DFT results

monoclinic HfO2, defect pair of C replacing O and C replacing O, most stable configuration of each charge state by HSE06 hybrid DFT (remark: the supercell may bias an open shell's anisotropy; a charge isn't stable at this strain; not checked against measurements) => defect level E(+2/+1) − Ev, hydrostatic strain with ΔV/V₀ = +1.5% 3.581 eV
α-quartz SiO2 in P3221, defect pair of a missing O atom and Mg replacing Si, most stable configuration of each charge state by HSE06 hybrid DFT (remark: the supercell may bias an open shell's anisotropy; its two charges lie on unlike sites or axes; it may have changed its form; not checked against measurements) => defect level E(0/-1) − Ev, hydrostatic strain with ΔV/V₀ = +1.5% 4.881 eV, thermodynamic transition level (0/-1) relative to the valence band maximum, uniaxial stress along [100] giving +1% strain, energetically preferred orientation 4.860 eV
4H-SiC, defect pair of a missing C atom and F replacing C, most stable configuration of each charge state by HSE06 hybrid DFT (remark: not checked against measurements) => defect level E(0/-1) − Ev, hydrostatic strain with ΔV/V₀ = +1.5% 2.223 eV, (0/-1) charge transition level above the VBM at +2% biaxial strain in the (001) plane 2.076 eV, thermodynamic transition level (0/-1) relative to the valence band maximum, uniaxial stress along [100] giving +1% strain, energetically preferred orientation 2.193 eV